Simulation summary

[r²SCAN+rVV10] β-Si3N4(0001) with 6.0 NH2 and 6.0 NH per nm², band of the free N-H stretch of hydrogen-bonded NH2 bonded to Si (the higher in wavenumber of 2 such; one mode per cell) at the reacting site before the step N-H* + N-Hf(NH2)3* → (N)2Hf(NH2)2* + NH3 (earlier: HfCl4 binds at N-H and loses Cl as HCl, then NH3 replaces the grafted group's Cl with NH2, releasing HCl (three times)), 1.5 nm² cell (remark: such values missed their lab check in r2SCAN+rVV10; rough for a hydrogen-bonded group): Morse estimate of the anharmonic vibrational wave number = 3397 cm-1